Calculated properties

Ta2Nb2C3 in R3m, (11-20) surface, 7.8 Å film
functional: DFT-PBEsol
workfunction: 3.92 eV

BiSbSeTe$_{2}$ in C2/m, two-dimensional structure, 2 layers thick
functional: PBE+D3(BJ)
energy of cleavage: 0.44 J/m²

brookite titanium dioxide, (010) slab, thickness t = 13.9 Å
functional: DFT-PBE
surface formation energy: 0.82 J/m²
observed: TiO2 (brookite, Pbca): mean surface energy = 1 J/m² (calorimetry)

HfSiC$_{2}$ in R3m, neutral C interstitial ($\mathrm{C_{i}}$), +2.25% biaxial epitaxial strain on (0001) (ordered-phase indexing), 28-atom simulation cell
functional: DFT-PBE
maximum change in position of a host atom: 0.527 Å

beta-gallium nitride, (110) slab, thickness t = 9.7 Å
functional: DFT (LDA)
electron affinity: 4.51 eV
observed: GaN (P63mc): electron affinity = 4.1 eV (n-type)

altaite (lead telluride), (001) slab, thickness t = 16.4 Å
functional: DFT-HSE06
calculated VBM–CBM gap: 1.31 eV
observed: bulk PbTe (Fm-3m): band gap = 0.31 eV (direct)

SnSiGe in Cm
functional: GFN1-xTB (tight binding)
V/N: 25.8 Å3/atom

Na2Te in Fm-3m, (110) surface, 10.4 Å film
functional: DFT-PBE
VBM depth below vacuum: 4.67 eV